First-principles data

- gas-phase abstraction Ti(CH3)2Cp2 + NH2 → Ti(CH2)(CH3)Cp2 + NH3: ωB97X-D3(BJ) molar reaction entropy ΔrS at T = 298 K and p = 1 bar 5.8 J/(mol K), ΔZPVE from reactants to products 6.0 kJ mol⁻¹
- the gas-phase protolysis SiCl(CH3)3 + HBr → SiBr(CH3)3 + HCl: ωB97X-D3(BJ) molar reaction entropy ΔrS at T = 298 K and p = 1 bar -0.9 J/(mol K), ΔZPVE from reactants to products 0.9 kJ mol⁻¹
- gas-phase abstraction Hf(N(CH3)2)3Cp + CH3 → Hf(CH3NCH2)(N(CH3)2)2Cp + CH4: ωB97X-D3(BJ) molar reaction entropy ΔrS at T = 298 K and p = 1 bar -15.3 J/(mol K), ΔZPVE from reactants to products 6.6 kJ mol⁻¹
- oxidative addition [Ir(Me-amd)(CO)2] + CH3OH → [IrH(Me-amd)(CH3O)(CO)2] in the gas phase, Me-amd: N,N'-dimethylacetamidinate: ωB97X-D3(BJ) (remark: a species has a lower, rearranged form) molar reaction entropy ΔrS at T = 298 K and p = 1 bar -182.1 J/(mol K), ΔZPVE from reactants to products 1.1 kJ mol⁻¹